First-principles data

* K₃TaO₈ (space group I4̄2m, tetragonal), Ti-for-Ta substitution, 1 of 4 replaced: optB88-vdW calculated widest DOS gap near the Fermi level E_F 2.759 eV, calculated occupied-unoccupied gap 0.099 eV